First-principles data

Within r2SCAN+rVV10, Ba2In2As2P [C2/m] is found to have an enthalpy of formation of -0.90 eV per atom.